## pristine Cu(100), reaction [C6H6N]* + MoCl5 → Cl* + [C6H6N]MoCl4* at a full inhibitor layer of aniline (bound by aniline → C6H6N* + ½ H2; 3.9 per nm²), 1.01 nm² of surface per supercell
rev-vdW-DF2//r2SCAN+rVV10 results
remark: not checked against measurements
reaction energy to the adsorbed products, relative to the separated reactants: -1.38 eV

## pristine Ru(0001), bis(ethylcyclopentadienyl)ruthenium adsorbed on a full inhibitor layer of benzoic acid (bound by PhCOOH → C7H5O2* + ½ H2; 1.9 per nm²), 1.57 nm² of surface per supercell
r2SCAN+rVV10 results
remark: not checked against measurements
ΔE_ads for the molecularly adsorbed state (negative = stable): -0.96 eV

## pristine TiN(100), reaction C4H4N* + H2 → pyrrole + H* at a full inhibitor layer of pyrrole (bound by pyrrole → C4H4N* + ½ H2; 3.9 per nm²), 1.78 nm² of surface per supercell
optB88-vdW//r2SCAN+rVV10 results
remark: r2SCAN+rVV10 missed its lab check on layers' densities and losses; a lower path may exist
ETS relative to the separated reactants: 0.79 eV

## methylated amorphous SiO₂ with 2.8 × 10¹⁴ Si-CH₃/cm² and 1.4 × 10¹⁴ OH/cm² (SiOCH model), reaction O-H* + Co(iPr-amd)2 → O-Co(iPr-amd)* + HiPr-amd (Co(iPr-amd)2 = bis(N,N'-diisopropylacetamidinato)cobalt), 1.45 nm² of surface per supercell
r2SCAN+rVV10 results
remark: one patch of a glass that a learned potential made; the slab may have a lower form
length of the new Co-O bond in the product: 1.80 Å

## (1̄11) facet of monoclinic HfO₂ bearing 2.3 terminal and 2.3 bridging hydroxyl (OH) groups per square nanometer, reaction [C6H6N]* + Ru(EtCp)2 → EtCp* + [C6H6N]Ru(EtCp) (Ru(EtCp)2 = bis(ethylcyclopentadienyl)ruthenium) at a full inhibitor layer of aniline (bound by aniline + OH* → C6H6N* + H2O; 4.6 per nm²), less one molecule per cell,, 1.31 nm² of surface per supercell
optB88-vdW//r2SCAN+rVV10 results
remark: not checked against measurements; from a constrained structure, not a true saddle
ETS relative to the separated reactants: 5.55 eV
barrier height measured from the adsorbed state: 6.58 eV

## bare W(110), tetrakis(dimethylamido)hafnium adsorbed on a full inhibitor layer of octylphosphonic acid (bound by OctPO3H2 → PC8H18O3* + ½ H2; 5.4 per nm²), 1.48 nm² cell, gas at 10 Pa
transition-state theory on optB88-vdW//r2SCAN+rVV10 results
remark: not checked against measurements; with estimated vibrations
log10(θ) at adsorption-desorption equilibrium for the intact molecule, 250 °C, reactions ignored: -8.1

## a-Si₃N₄ surface bearing 4.3 NH₂ groups and 4.3 NH groups per nm², MoO2Cl2 adsorbed on a full inhibitor layer of octylphosphonic acid (bound by OctPO3H2 + NH2* → PC8H18O3* + NH3; 4.3 per nm²), less one molecule per cell,, 1.16 nm² of surface per supercell
rev-vdW-DF2//r2SCAN+rVV10 results
remark: not checked against measurements; one patch of a glass that a learned potential made; the reference layer relaxed to a lower form; the slab has a lower form
ΔE_ads for the molecularly adsorbed state (negative = stable): -0.44 eV

## pristine Mo(110), reaction MoF6 → MoF4* + F* + F* at a full inhibitor layer of acetylacetone (enol) (bound by Hacac → C5H7O2* + ½ H2; 3.3 per nm²), 1.54 nm² slab cell, gas phase at 10 Pa
transition-state theory on rev-vdW-DF2//r2SCAN+rVV10 results
remark: not checked against measurements; each molecule is taken to wait as the bound ion; the inhibitors move aside, over an unknown barrier; with estimated vibrations
log10(k_rev/s⁻¹) at 400 °C: 9.7